{"formula": "VO2F", "sg": "Cc", "xc": "r2SCAN meta-GGA", "closest V–O contact distance [Å]": 1.60, "closest V–F contact distance [Å]": 1.93}